Calculated properties

## Y2Ni3RuGe4 [P-4m2]
r²SCAN results
yttrium 4d occupation number per atom: 2.1
mean energy of the filled yttrium 4d states measured from the Fermi level: -2.91 eV
nickel 3d occupation number per atom: 8.9
mean energy of the filled nickel 3d states measured from the Fermi level: -2.30 eV
ruthenium 4d occupation number per atom: 7.5
mean energy of the filled ruthenium 4d states measured from the Fermi level: -2.51 eV

## tetragonal TlHgI (thallium mercury iodide) [P4/nmm]
r²SCAN+rVV10 results
thallium 6s occupation number per atom: 2.0
centroid of the occupied Tl 6s PDOS (E_VBM = 0): -4.91 eV
thallium 6p occupation number per atom: 1.2
mercury 5d occupation number per atom: 10
centroid of the occupied Hg 5d PDOS (E_VBM = 0): -6.22 eV
iodine 5p occupation number per atom: 5.2

## monoclinic C₃H₆BiI₂NS₂ [C2/c]
r²SCAN+rVV10 results
nitrogen 2p occupation number per atom: 2.8
centroid of the occupied N 2p PDOS (E_VBM = 0): -5.06 eV
hydrogen 1s occupation number per atom: 0.6
centroid of the occupied H 1s PDOS (E_VBM = 0): -5.22 eV
bismuth 6s occupation number per atom: 2.0
centroid of the occupied Bi 6s PDOS (E_VBM = 0): -9.66 eV

## trigonal TlAgCeCl₆ (thallium silver cerium chloride) [P3̄1c]
r²SCAN+rVV10 results
thallium 6s occupation number per atom: 1.9
centroid of the occupied Tl 6s PDOS (E_VBM = 0): -3.23 eV
thallium 6p occupation number per atom: 0.7
silver 4d occupation number per atom: 9.9
centroid of the occupied Ag 4d PDOS (E_VBM = 0): -1.83 eV
cerium 5d occupation number per atom: 1.9

## monoclinic FrMoCl₆ (francium molybdenum chloride) [C2/c]
r²SCAN+U+rVV10 results
molybdenum 4d occupation number per atom: 4.4
chlorine 3p occupation number per atom: 5.4
centroid of the occupied Cl 3p PDOS (E_VBM = 0): -2.14 eV

## tetragonal C₈H₈Cl₂CoN₄ [I4₁22]
r²SCAN+rVV10 results
cobalt 3d occupation number per atom: 7.3
centroid of the occupied Co 3d PDOS (E_VBM = 0): -1.92 eV
carbon 2p occupation number per atom: 2.4
centroid of the occupied C 2p PDOS (E_VBM = 0): -5.97 eV
nitrogen 2p occupation number per atom: 3.2
centroid of the occupied N 2p PDOS (E_VBM = 0): -5.14 eV

## orthorhombic La₃Ag₄Si₄ (lanthanum silver silicide) [Immm]
r²SCAN results
silicon 3p occupation number per atom: 3.2
mean energy of the filled silicon 3p states measured from the Fermi level: -2.31 eV

## Y2AuIn3 [Pmm2]
r²SCAN results
indium 5p occupation number per atom: 2.3
mean energy of the filled indium 5p states measured from the Fermi level: -2.86 eV

## Fe2IrPd [Pmmm]
r²SCAN results
iron 3d occupation number per atom: 6.5
mean energy of the filled iron 3d states measured from the Fermi level: -3.74 eV
iridium 5d occupation number per atom: 8.1
mean energy of the filled iridium 5d states measured from the Fermi level: -3.44 eV
palladium 4d occupation number per atom: 9.3
mean energy of the filled palladium 4d states measured from the Fermi level: -3.64 eV

## triclinic C₁₁H₁₉Cl₂FeN₂PS [P1̄]
r²SCAN+rVV10 results
chlorine 3p occupation number per atom: 5.6
centroid of the occupied Cl 3p PDOS (E_VBM = 0): -3.49 eV

## monoclinic Zn₄MnOS₄ [Cm]
r²SCAN results
zinc 3d occupation number per atom: 10
centroid of the occupied Zn 3d PDOS (E_VBM = 0): -6.22 eV
manganese 3d occupation number per atom: 5.3
centroid of the occupied Mn 3d PDOS (E_VBM = 0): -2.18 eV
oxygen 2p occupation number per atom: 5.3
centroid of the occupied O 2p PDOS (E_VBM = 0): -3.64 eV

## La2PtSn4 [Amm2]
r²SCAN results
lanthanum 5d occupation number per atom: 2.1
mean energy of the filled lanthanum 5d states measured from the Fermi level: -2.14 eV
lanthanum 4f occupation number per atom: 0.2
mean energy of the filled lanthanum 4f states measured from the Fermi level: -1.39 eV
platinum 5d occupation number per atom: 9.0
mean energy of the filled platinum 5d states measured from the Fermi level: -3.65 eV

## Sc5NiCu4 [P4/mmm]
r²SCAN results
scandium 3d occupation number per atom: 2.0
mean energy of the filled scandium 3d states measured from the Fermi level: -1.95 eV
nickel 3d occupation number per atom: 8.9
mean energy of the filled nickel 3d states measured from the Fermi level: -2.06 eV
copper 3d occupation number per atom: 9.7
mean energy of the filled copper 3d states measured from the Fermi level: -3.37 eV

## rhombohedral CaAg₄As₂ (calcium silver arsenide) [R3̄m]
r²SCAN results
silver 4d occupation number per atom: 9.9
mean energy of the filled silver 4d states measured from the Fermi level: -5.08 eV
arsenic 4s occupation number per atom: 1.8
mean energy of the filled arsenic 4s states measured from the Fermi level: -11.26 eV
arsenic 4p occupation number per atom: 4.4
mean energy of the filled arsenic 4p states measured from the Fermi level: -3.10 eV

## tetragonal Rh-Mn-In compound Rh₂MnIn [P4/mmm]
r²SCAN results
indium 5p occupation number per atom: 2.2
mean energy of the filled indium 5p states measured from the Fermi level: -3.59 eV

## orthorhombic RbMgZnF₆ (rubidium magnesium zinc fluoride) [Imma]
r²SCAN results
rubidium 4p occupation number per atom: 6.0
mean energy of the filled rubidium 4p states measured from the Fermi level: -7.61 eV
zinc 3d occupation number per atom: 9.7
mean energy of the filled zinc 3d states measured from the Fermi level: -4.64 eV
fluorine 2p occupation number per atom: 5.7
mean energy of the filled fluorine 2p states measured from the Fermi level: -2.00 eV

## tetragonal Sc-Ni-Zn compound Sc₄Ni₅Zn [P4/mmm]
r²SCAN results
scandium 3d occupation number per atom: 2.0
mean energy of the filled scandium 3d states measured from the Fermi level: -2.19 eV
nickel 3d occupation number per atom: 8.9
mean energy of the filled nickel 3d states measured from the Fermi level: -2.01 eV
zinc 3d occupation number per atom: 10
mean energy of the filled zinc 3d states measured from the Fermi level: -7.44 eV

## SrZnCr(PO4)2 [P-1]
r²SCAN+U results
oxygen 2p occupation number per atom: 5.1
centroid of the occupied O 2p PDOS (E_VBM = 0): -5.32 eV

## rhombohedral Ca-Ag-Au-Ga compound CaAg₂Au₄Ga [R3̄m]
r²SCAN results
silver 4d occupation number per atom: 9.9
mean energy of the filled silver 4d states measured from the Fermi level: -4.73 eV
gold 5d occupation number per atom: 9.7
mean energy of the filled gold 5d states measured from the Fermi level: -4.61 eV
gallium 4s occupation number per atom: 1.4
mean energy of the filled gallium 4s states measured from the Fermi level: -6.64 eV

## monoclinic La-Ru-Pt compound La₅RuPt₂ [C2/m]
r²SCAN results
platinum 5d occupation number per atom: 8.9
mean energy of the filled platinum 5d states measured from the Fermi level: -3.79 eV

## hexagonal Nb₄InB₂As [P6̄m2]
r²SCAN results
boron 2p occupation number per atom: 2.4
mean energy of the filled boron 2p states measured from the Fermi level: -2.92 eV
arsenic 4s occupation number per atom: 1.5
mean energy of the filled arsenic 4s states measured from the Fermi level: -11.70 eV
arsenic 4p occupation number per atom: 3.5
mean energy of the filled arsenic 4p states measured from the Fermi level: -3.73 eV

## tetragonal Ba₂HoCu₃O₆ (barium holmium copper oxide) [P4/mmm]
r²SCAN+U results
barium 5p occupation number per atom: 5.9
centroid of the occupied Ba 5p PDOS (E_VBM = 0): -11.43 eV
holmium 5d occupation number per atom: 1.2
centroid of the occupied Ho 5d PDOS (E_VBM = 0): -3.72 eV
copper 3d occupation number per atom: 9.4
centroid of the occupied Cu 3d PDOS (E_VBM = 0): -3.48 eV

## monoclinic RbCdMnBr₅ (rubidium cadmium manganese bromide) [C2/c]
r²SCAN+U+rVV10 results
rubidium 4p occupation number per atom: 6.0
centroid of the occupied Rb 4p PDOS (E_VBM = 0): -9.12 eV
cadmium 4d occupation number per atom: 10
centroid of the occupied Cd 4d PDOS (E_VBM = 0): -7.19 eV
manganese 3d occupation number per atom: 5.2
centroid of the occupied Mn 3d PDOS (E_VBM = 0): -2.78 eV

## C10H4Br4N2 [Cc]
r²SCAN+rVV10 results
bromine 4p occupation number per atom: 5.0
centroid of the occupied Br 4p PDOS (E_VBM = 0): -1.96 eV